At the r2SCAN shifted to the HSE06 gap with spin–orbit coupling level, monoclinic Ba₂OAtF (space group C2/m) shows a direct absorption edge (α = 1 μm⁻¹) of 3.75 eV, a calculated energy difference ΔE (absorption onset minus band gap) of 0.06 eV, a direct absorption edge (α = 10 μm⁻¹) of 4.76 eV, a 589 nm absorption coefficient due to k-conserving transitions of 0.00 per μm and an ideal PCE at 0.5 μm absorber thickness (direct transitions only) of 0.4 %. At the r2SCAN+rVV10 shifted to the HSE06 gap level, RbHoS2 (space group R-3m) (remark: 4f levels left out) shows a direct absorption edge (α = 1 μm⁻¹) of 3.97 eV, a calculated energy difference ΔE (absorption onset minus band gap) of 0.77 eV, a direct absorption edge (α = 10 μm⁻¹) of 4.02 eV, a 589 nm absorption coefficient due to k-conserving transitions of 0.00 per μm and an ideal PCE at 0.5 μm absorber thickness (direct transitions only) of 0.0 %. At the r2SCAN shifted to the HSE06 gap level, rhombohedral RbBa₂IO₆ (space group R3̄) shows a direct absorption edge (α = 1 μm⁻¹) of 5.30 eV, a calculated energy difference ΔE (absorption onset minus band gap) of 0.65 eV, a direct absorption edge (α = 10 μm⁻¹) of 6.16 eV, a 589 nm absorption coefficient due to k-conserving transitions of 0.00 per μm and an ideal PCE at 0.5 μm absorber thickness (direct transitions only) of 0.0 %. According to r2SCAN+rVV10 shifted to the HSE06 gap, C36H28CuN2O2 (space group P-1) has a direct absorption edge (α = 1 μm⁻¹) of 3.16 eV, a calculated energy difference ΔE (absorption onset minus band gap) of 0.36 eV, a direct absorption edge (α = 10 μm⁻¹) of 3.32 eV, a 589 nm absorption coefficient due to k-conserving transitions of 0.00 per μm and an ideal PCE at 0.5 μm absorber thickness (direct transitions only) of 3.0 %. According to r2SCAN+U+rVV10 shifted to the HSE06 gap, trigonal Cs₃LiCo₂Br₈ (space group P3̄m1) has a direct absorption edge (α = 1 μm⁻¹) of 4.23 eV, a calculated energy difference ΔE (absorption onset minus band gap) of 0.17 eV, a direct absorption edge (α = 10 μm⁻¹) of 4.43 eV, a 589 nm absorption coefficient due to k-conserving transitions of 0.00 per μm and an ideal PCE at 0.5 μm absorber thickness (direct transitions only) of 0.0 %. According to r2SCAN+U shifted to the HSE06 gap, MnFe2F8 (space group I-42m) has a direct absorption edge (α = 1 μm⁻¹) of 3.49 eV, a calculated energy difference ΔE (absorption onset minus band gap) of 0.01 eV, a direct absorption edge (α = 10 μm⁻¹) of 3.96 eV, a 589 nm absorption coefficient due to k-conserving transitions of 0.00 per μm and an ideal PCE at 0.5 μm absorber thickness (direct transitions only) of 0.7 %. According to r2SCAN shifted to the HSE06 gap, trigonal RbLiHfF₆ (space group P3̄1c) has a direct absorption edge (α = 1 μm⁻¹) of 9.66 eV, a calculated energy difference ΔE (absorption onset minus band gap) of 0.15 eV, a direct absorption edge (α = 10 μm⁻¹) of 10.07 eV, a 589 nm absorption coefficient due to k-conserving transitions of 0.00 per μm and an ideal PCE at 0.5 μm absorber thickness (direct transitions only) of 0.0 %. At the r2SCAN shifted to the HSE06 gap level, monoclinic CaAg₂F₈ (space group C2/c) shows a direct absorption edge (α = 1 μm⁻¹) of 3.57 eV, a calculated energy difference ΔE (absorption onset minus band gap) of 0.07 eV, a direct absorption edge (α = 10 μm⁻¹) of 3.70 eV, a 589 nm absorption coefficient due to k-conserving transitions of 0.00 per μm and an ideal PCE at 0.5 μm absorber thickness (direct transitions only) of 1.0 %. According to r2SCAN shifted to the HSE06 gap, triclinic Cu₃Mo₂O₉ (space group P1̄) has a direct absorption edge (α = 1 μm⁻¹) of 3.49 eV, a calculated energy difference ΔE (absorption onset minus band gap) of 0.02 eV, a direct absorption edge (α = 10 μm⁻¹) of 3.66 eV, a 589 nm absorption coefficient due to k-conserving transitions of 0.00 per μm and an ideal PCE at 0.5 μm absorber thickness (direct transitions only) of 1.3 %. At the r2SCAN+rVV10 shifted to the HSE06 gap level, monoclinic Th(SO₄)₂·9H₂O (space group P2₁/m) shows a direct absorption edge (α = 1 μm⁻¹) of 7.50 eV, a calculated energy difference ΔE (absorption onset minus band gap) of 0.05 eV, a direct absorption edge (α = 10 μm⁻¹) of 7.64 eV, a 589 nm absorption coefficient due to k-conserving transitions of 0.00 per μm and an ideal PCE at 0.5 μm absorber thickness (direct transitions only) of 0.0 %. At the r2SCAN shifted to the HSE06 gap level, Tl2Cr3O12 (space group Pbcn) shows a direct absorption edge (α = 1 μm⁻¹) of 3.24 eV, a calculated energy difference ΔE (absorption onset minus band gap) of 0.11 eV, a direct absorption edge (α = 10 μm⁻¹) of 3.75 eV, a 589 nm absorption coefficient due to k-conserving transitions of 0.00 per μm and an ideal PCE at 0.5 μm absorber thickness (direct transitions only) of 2.5 %. At the r2SCAN+rVV10 shifted to the HSE06 gap level, orthorhombic Cs₂HgBr₄ (space group Pnma) shows a direct absorption edge (α = 1 μm⁻¹) of 3.55 eV, a calculated energy difference ΔE (absorption onset minus band gap) of 0.03 eV, a direct absorption edge (α = 10 μm⁻¹) of 3.93 eV, a 589 nm absorption coefficient due to k-conserving transitions of 0.00 per μm and an ideal PCE at 0.5 μm absorber thickness (direct transitions only) of 1.1 %. At the r2SCAN shifted to the HSE06 gap level, monoclinic Sr₅CaO₆ (space group C2/m) shows a direct absorption edge (α = 1 μm⁻¹) of 4.96 eV, a calculated energy difference ΔE (absorption onset minus band gap) of 0.12 eV, a direct absorption edge (α = 10 μm⁻¹) of 5.29 eV, a 589 nm absorption coefficient due to k-conserving transitions of 0.00 per μm and an ideal PCE at 0.5 μm absorber thickness (direct transitions only) of 0.0 %. At the r2SCAN+rVV10 shifted to the HSE06 gap level, rhombohedral K₂SnGeCl₆ (space group R3) shows a direct absorption edge (α = 1 μm⁻¹) of 3.13 eV, a calculated energy difference ΔE (absorption onset minus band gap) of 0.02 eV, a direct absorption edge (α = 10 μm⁻¹) of 3.64 eV, a 589 nm absorption coefficient due to k-conserving transitions of 0.00 per μm and an ideal PCE at 0.5 μm absorber thickness (direct transitions only) of 3.2 %. At the r2SCAN+U shifted to the HSE06 gap level, monoclinic Ba₃CoMn₂O₉ (space group C2/m) shows a direct absorption edge (α = 1 μm⁻¹) of 3.10 eV, a calculated energy difference ΔE (absorption onset minus band gap) of 0.31 eV, a direct absorption edge (α = 10 μm⁻¹) of 3.78 eV, a 589 nm absorption coefficient due to k-conserving transitions of 0.00 per μm and an ideal PCE at 0.5 μm absorber thickness (direct transitions only) of 3.9 %. According to r2SCAN+rVV10 shifted to the HSE06 gap, triclinic C₁₉H₁₇NS₂ (space group P1̄) has a direct absorption edge (α = 1 μm⁻¹) of 4.06 eV, a calculated energy difference ΔE (absorption onset minus band gap) of 0.03 eV, a direct absorption edge (α = 10 μm⁻¹) of 4.39 eV, a 589 nm absorption coefficient due to k-conserving transitions of 0.00 per μm and an ideal PCE at 0.5 μm absorber thickness (direct transitions only) of 0.0 %. According to r2SCAN+rVV10 shifted to the HSE06 gap, triclinic C₂₄H₂₄CoN₆O₄ (space group P1̄) has a direct absorption edge (α = 1 μm⁻¹) of 3.88 eV, a calculated energy difference ΔE (absorption onset minus band gap) of 0.12 eV, a direct absorption edge (α = 10 μm⁻¹) of 5.79 eV, a 589 nm absorption coefficient due to k-conserving transitions of 0.00 per μm and an ideal PCE at 0.5 μm absorber thickness (direct transitions only) of 0.1 %. According to r2SCAN shifted to the HSE06 gap, MgV2O6 (space group Amm2) has a direct absorption edge (α = 1 μm⁻¹) of 3.87 eV, a calculated energy difference ΔE (absorption onset minus band gap) of 0.21 eV, a direct absorption edge (α = 10 μm⁻¹) of 4.23 eV, a 589 nm absorption coefficient due to k-conserving transitions of 0.00 per μm and an ideal PCE at 0.5 μm absorber thickness (direct transitions only) of 0.2 %. At the r2SCAN shifted to the HSE06 gap level, monoclinic K₃Co(CN)₆ (space group P2₁/c) shows a direct absorption edge (α = 1 μm⁻¹) of 6.95 eV, a calculated energy difference ΔE (absorption onset minus band gap) of 0.09 eV, a direct absorption edge (α = 10 μm⁻¹) of 7.77 eV, a 589 nm absorption coefficient due to k-conserving transitions of 0.00 per μm and an ideal PCE at 0.5 μm absorber thickness (direct transitions only) of 0.0 %. According to r2SCAN+U shifted to the HSE06 gap, monoclinic Li₄ScUO₆ (space group C2) has a direct absorption edge (α = 1 μm⁻¹) of 3.96 eV, a calculated energy difference ΔE (absorption onset minus band gap) of 0.08 eV, a direct absorption edge (α = 10 μm⁻¹) of 5.72 eV, a 589 nm absorption coefficient due to k-conserving transitions of 0.00 per μm and an ideal PCE at 0.5 μm absorber thickness (direct transitions only) of 0.0 %. At the r2SCAN+rVV10 shifted to the HSE06 gap level, monoclinic RbK₃In₂Cl₆ (space group C2/m) shows a direct absorption edge (α = 1 μm⁻¹) of 4.27 eV, a calculated energy difference ΔE (absorption onset minus band gap) of 0.07 eV, a direct absorption edge (α = 10 μm⁻¹) of 4.43 eV, a 589 nm absorption coefficient due to k-conserving transitions of 0.00 per μm and an ideal PCE at 0.5 μm absorber thickness (direct transitions only) of 0.0 %. At the r2SCAN+U shifted to the HSE06 gap level, orthorhombic FrMnAlF₆ (space group Imma) shows a direct absorption edge (α = 1 μm⁻¹) of 6.76 eV, a calculated energy difference ΔE (absorption onset minus band gap) of 1.43 eV, a direct absorption edge (α = 10 μm⁻¹) of 9.15 eV, a 589 nm absorption coefficient due to k-conserving transitions of 0.00 per μm and an ideal PCE at 0.5 μm absorber thickness (direct transitions only) of 0.0 %. According to r2SCAN+rVV10 shifted to the HSE06 gap, monoclinic Cs₂KYCl₆ (space group P2₁/c) has a direct absorption edge (α = 1 μm⁻¹) of 6.89 eV, a calculated energy difference ΔE (absorption onset minus band gap) of 0.14 eV, a direct absorption edge (α = 10 μm⁻¹) of 7.02 eV, a 589 nm absorption coefficient due to k-conserving transitions of 0.00 per μm and an ideal PCE at 0.5 μm absorber thickness (direct transitions only) of 0.0 %. According to r2SCAN+U shifted to the HSE06 gap, trigonal Rb₃Li₂UBr₉ (space group P3̄m1) has a direct absorption edge (α = 1 μm⁻¹) of 3.72 eV, a calculated energy difference ΔE (absorption onset minus band gap) of 0.83 eV, a direct absorption edge (α = 10 μm⁻¹) of 5.07 eV, a 589 nm absorption coefficient due to k-conserving transitions of 0.00 per μm and an ideal PCE at 0.5 μm absorber thickness (direct transitions only) of 1.3 %.